crystal & symmetry & case & method & remark & result \\
\hline
aqueous hydrolysis of the Si-N bond of Si(NHSiH$_{3}$)(OSiH$_{3}$)(OH)-NHSiH$_{3}$ (SiON cluster model) assisted by H$_{3}$PO$_{4}$ & - & associative attack at 1 molar etchant, with 3 more water molecules included explicitly & LC-ωPBE-D3(BJ)/SMD//B3LYP-D4 & this method missed its lab check & free energy of the pre-reaction complex with respect to the isolated reactants at 25 °C 23.8 kJ/mol; free energy of the Si–O bond-forming transition state TS1 relative to the isolated reactants at 25 °C 51.2 kJ/mol; ΔG of the first intermediate (adduct) vs. separated reactants at 25 °C 33.9 kJ/mol; relative Gibbs energy of the adduct INT2 (25 °C, separated reactants as zero) 23.4 kJ/mol; G$_{rel}$ of the 3rd TS (Si-N bond-breaking step, T = 25 °C, zero at isolated reactants) 36.2 kJ/mol; G(product complex) − G(separated reactants) at 25 °C -31.5 kJ/mol \\
the first transition state in the aqueous cleavage of the Si-C bond of Si(OH)3-CH2SiH3 (a cluster model of SiC or SiCO) by H3PO4 & - & 3 further explicit waters, etchant at 1 mol/L, dissociative path; at this point: H transfer & B3LYP-D4/C-PCM & - & Si-C bond distance (bond to the leaving group) 1.940 Å; magnitude of the imaginary wavenumber 1024 cm-1 \\
free-standing Hf$_{0.5}$Zr$_{0.5}$O$_{2}$ slab (parent phase: polar orthorhombic Pca21, orientation: (001), cation layers: 6) & - & [001] polar axis, Hf and Zr on alternating atomic planes, adsorption of 4 H$_{2}$O per face plus transfer of 1 H⁺ from the positive to the negative face in each 26 Å² cell & one-shot HSE06 on r2SCAN+rVV10 orbitals and geometries & not checked against measurements; some molecules are loosely bound and turn easily; sensitive to the arrangement of H; the k-mesh can miss a band edge & ionization potential E$_{vac}$ − E$_{VBM}$ at the positively polarized surface 7.34 eV; ionization potential of the negatively polarized surface 7.49 eV; electron affinity of the positive polar surface 1.50 eV; χ (P⁻ surface) 1.66 eV; calculated VBM–CBM gap (counting any surface states) 5.8 eV \\
amorphous SiO2 with 4.1 OH per nm² & - & inhibitor layer of butanoic acid (bound by nPrCOOH + OH* → C4H7O2* + H2O), 1.45 nm² cell & rev-vdW-DF2//r2SCAN+rVV10 & r2SCAN+rVV10 missed its lab check on layers' densities and losses; one patch of a glass that a learned potential made; the slab has a lower form & incremental reaction energy per molecule from 0 to 0.7 molecules per nm² -0.31 eV; incremental reaction energy per molecule from 0.7 to 1.4 molecules per nm² 0.03 eV; incremental reaction energy per molecule from 1.4 to 2.1 molecules per nm² 0.19 eV; incremental reaction energy per molecule from 2.1 to 2.8 molecules per nm² -0.04 eV; incremental reaction energy per molecule from 2.8 to 3.4 molecules per nm² 0.19 eV; incremental reaction energy per molecule from 3.4 to 4.1 molecules per nm² 0.52 eV \\
bare Mo(110) surface & - & surface Mo atom (bonded to 10 Mo, and to C of the adsorbate; level with the adsorbate-free surface's top heavy atom; one of 4 alike) beside the adsorbed product of the step AlMe2* → AlMe* + Me* (earlier: AlMe3 monomer dissociates at its bond to Me), θ = 0.89 nm⁻² & r2SCAN on r2SCAN+rVV10 geometries & the product may have lower forms & ground-state Bader charge of Mo 0.14 e; Bader charge on Mo in the core-hole state, including the charge of the hole -0.30 e; range (max − min) of Mo 3d5/2 shifts over like atoms in the initial-state approximation 0.08 eV \\
4H-silicon carbide & P6$_{3}$mc, no. 186 & defect pair of a H interstitial and a N atom occupying a C lattice site, 4H polytype, charge 0, Cs symmetry, local vibrational mode: the 3rd highest of 4 & PBEsol at r2SCAN's lattice & - & wave number within the harmonic approximation 1272 cm-1 \\
bare W(110) & - & reaction [C5H14NSi]* + Zr(NMe2)4 → NMe2* + [C5H14NSi]Zr(NMe2)3* (Zr(NMe2)4 = tetrakis(dimethylamido)zirconium) at a full inhibitor layer of (dimethylamino)trimethylsilane (bound by SiMe3(NMe2) → SiC5H14N* + ½ H2; 2.0 per nm²), 1.48 nm² cell, gas at 10 Pa & transition-state theory on rev-vdW-DF2//r2SCAN+rVV10 & not checked against measurements; with estimated vibrations & log10 of the rate constant from the adsorbed state in s⁻¹ at 250 °C -12.3 \\
titanium carbide & Fm$\bar{3}$m, no. 225 & 1/2[1$\bar{1}$0](110) slip, ε$_{xx}$ = ε$_{yy}$ = −2%, with x and y in the plane & r2SCAN meta-GGA & - & slip vector magnitude 2.999 Å \\